Simulation summary

DFT-r2SCAN run on Sr4Te3 (R-3m, #166), -2.4% uniaxial strain along [1-100], other dimensions held finished: average distance from each atom to its closest neighbor = 3.300 Å, minimum first-shell distance around Sr = 3.294 Å, longest Sr bond length in the first coordination shell = 3.330 Å
DFT-PBEsol run on CrFe4Rh (F-43m, #216), +2.25% biaxial strain in the (001) plane, other dimensions held (remark: doubtful) finished: average distance from each atom to its closest neighbor = 2.452 Å, minimum first-shell distance around Cr = 2.708 Å, longest Cr bond length in the first coordination shell = 2.861 Å
DFT-PBEsol run on CrPd2Zn6 (C2/m, #12), on the lattice of CrPd2Au6 finished: average distance from each atom to its closest neighbor = 2.708 Å, mean distance between the zinc site and the 12 closest atoms = 2.852 Å
DFT-PBEsol run on LaScO3 (lanthanum scandate) (R-3c, #167), on the lattice of LaAlO3 finished: average distance from each atom to its closest neighbor = 1.999 Å, mean distance between the scandium site and the 6 closest atoms = 1.940 Å
DFT-r2SCAN run on Cs2PbZn2S4 (C2/m), +1.6% biaxial strain in the (001) plane, other dimensions held finished: average distance from each atom to its closest neighbor = 2.672 Å, minimum first-shell distance around Pb = 2.967 Å, longest Pb bond length in the first coordination shell = 3.133 Å
DFT-r2SCAN run on SrMg2AlGe (I4mm, #107), on the lattice of SrMg2SnGe finished: average distance from each atom to its closest neighbor = 2.881 Å, mean distance between the aluminum site and the 5 closest atoms = 2.855 Å
DFT-HSE06 run on BaC2 (barium carbide) (C2/m, #12), on the lattice of CaC2 finished: average distance from each atom to its closest neighbor = 1.677 Å, mean distance between the barium site and the 9 closest atoms = 2.786 Å
DFT-r2SCAN run on MoZn (I4/mmm, #139), +2% biaxial strain in the (100) plane, other dimensions held finished: average distance from each atom to its closest neighbor = 2.670 Å, minimum first-shell distance around Zn = 2.679 Å, longest Zn bond length in the first coordination shell = 3.189 Å
DFT-PBEsol run on IrRhCoCu (P3m1, #156), spins tetrahedral finished: average distance from each atom to its closest neighbor = 2.556 Å
DFT-r2SCAN run on YAlGeO5 (Pbam), +3.38% shear strain between [100] and [001] finished: average distance from each atom to its closest neighbor = 1.886 Å, minimum first-shell distance around Ge = 1.758 Å, longest Ge bond length in the first coordination shell = 1.916 Å
DFT-r2SCAN run on PbSnGePAs (P1), on the lattice of CdSnGePAs finished: average distance from each atom to its closest neighbor = 2.509 Å, mean distance between the lead site and the 4 closest atoms = 2.875 Å
DFT-PBEsol run on CsNa2Bi (Pmmn, #59), on the lattice of RbNa2Bi finished: average distance from each atom to its closest neighbor = 3.356 Å, mean distance between the cesium site and the 16 closest atoms = 4.217 Å